First-principles data

formula, symmetry, case, method, remark, result
copper (Cu), "Fm-3m, No. 225", "freestanding (110) thin film (t = 1.14 nm), 9 atomic layers thick, top surface covered by an ordered chlorine overlayer at 5.5 atoms nm⁻²", DFT-r2SCAN, this method missed its lab check on elements' work functions, mean work function φ (upper and lower surfaces) 5.15 eV
amorphous indium magnesium oxide (In:Mg = 5:1 in atomic ratio) with interstitial hydrogen, -, -, HSE06 (relaxed in HSE06), a learned potential made the glass; probably too shallow; leaves out levels buried in the valence band, "inter-site standard deviation of the occupied Kohn-Sham eigenvalue of H, charge -1 0.19 eV"
an extra Rh atom in organosilicate glass (SiCOH) with CH2 as a quarter of its bridges, -, Fermi level at mid-gap, PBEsol on r2SCAN geometries, not checked against measurements; the glass is a bond-switching model, stable charge state q 0.00 e
the reaction Ru(dmbd)(CO)3* → Ru(CH3C(CH2)C(CH2)CH2)(CO)3* + H* on Ru(10-15) precovered with 11.8 H per nm², -, "1.69 nm² cell, dmbd: 2,3-dimethylbutadiene", rev-vdW-DF2, this method missed its lab check on clean surfaces' barriers; an adsorbed state may be short-lived; it may split as it lands, activation barrier relative to the adsorbed reactant 1.53 eV
amorphous gallium zinc oxide with an atomic Ga:Zn ratio of 5:1, -, "O atom (bonded to 2 Ga and 1 Zn at 1.81 to 2.00 Å) (the lower in coupling of 2 such), sample 8, generated by quenching, no defect introduced", DFT-r2SCAN, such values missed their lab check; a learned potential made the glass, C_Q(¹⁷O) -2.83 MHz; asymmetry η_Q of the quadrupole coupling tensor 0.86
N(ads) on Mo(110) with an existing (CH3)3CN coverage of 2.9 nm⁻², -, cell cross-section 1.75 nm^2, optB88-vdW//rev-vdW-DF2, the same calculation in rev-vdW-DF2 missed its lab check on clean surfaces, formation energy relative to NH3(g) and H2(g) -1.10 eV
NH3 adsorbed on Ir(211) precovered with 1.6 hfac per nm², -, "1.82 nm² cell, hfac: hexafluoroacetylacetonate", optB88-vdW//rev-vdW-DF2, the same calculation in rev-vdW-DF2 missed its lab check on clean surfaces; the clean surface's cell may differ in width, adsorption energy difference from the bare surface (positive if weaker) -0.39 eV
"wurtzite ZnO doped with Al (8.33% of cation sites), charge-compensated by cation vacancies (4.17% of cation sites)", -, "σ = 0, Zn42Al4O48 SQS (one configuration), homogeneous P reversal, wurtzite → h-BN-like → inverted wurtzite", DFT (LDA), not checked against measurements, "polarization switching barrier 90.5 meV per formula unit; energy offset of the reversed-polarization state from the starting state, without dopant migration 0.1 meV per formula unit"
am-SiO2 with a surface OH concentration of 4.1 per nm², -, "C atom (in C8H20HfO4; bonded to 2 H, O and C; C-O 1.45 Å, C-C 1.51 Å) of reacted Hf(OEt)4 (split into C6H15HfO3 (on O) and C2H5O (on Si)), adsorbate coverage of 0.34 per nm²", PBEsol ΔSCF on r2SCAN+rVV10 geometries, "not checked against measurements; one small patch, and a learned potential made the glass; the surface is metastable, as it has a lower form; other products may be lower", "core-level C 1s binding-energy shift (relative to C bonded to 2 H, O and C in gaseous Hf(OEt)4) 0.26 eV"
amorphous In-Ga oxide (In:Ga = 1:1), -, "O atom (bonded to 3 In; 3.07 Å from the defect) at an O vacancy with one H 3.3 Å away (charge -1; as H on metal; the missing O was bonded to 1 In and 2 Ga; the metals nearest to the vacant site are In at 1.5 Å, Ga at 1.7 Å, Ga at 2.7 Å, Ga at 3.5 Å and In at 3.7 Å)", DFT-r2SCAN, "not checked against measurements; a learned potential made the glass; metals trap two of the electrons, and in HSE06 such forms are almost never as stable as charge +1; without the cell's charged background, about 0.2 eV higher per unit of positive charge; with the core hole its sign may differ", initial-state O 1s core-level binding energy shift relative to the O average in the defect-free film -0.59 eV; initial-state chemical shift of the O 1s XPS binding energy from the same atom's defect-free value 0.03 eV
amorphous gallium zinc oxide with an atomic Ga:Zn ratio of 2:1, -, "Ga atom (bonded to 4 O; 3.30 Å from the defect) at interstitial H (charge -1; as a hydroxyl; nearest metals Ga at 2.4 Å, Zn at 2.5 Å, Zn at 2.7 Å, Ga at 3.2 Å and Ga at 3.2 Å)", LAK on r2SCAN geometries, such values missed their lab check; a learned potential made the glass; metals trap two of the electrons, ⁷¹Ga quadrupolar coupling constant C_Q -24.1 MHz
gas-phase dissociative electron attachment e⁻ + CoEt(CO)4 → Co(CO)4⁻ + C2H5, -, -, ωB97M-V//ωB97X-D3(BJ), not checked against measurements; far from the other functionals; the double hybrid and the other functionals disagree, "E_th (thermochemical, 0 K) -0.81 eV"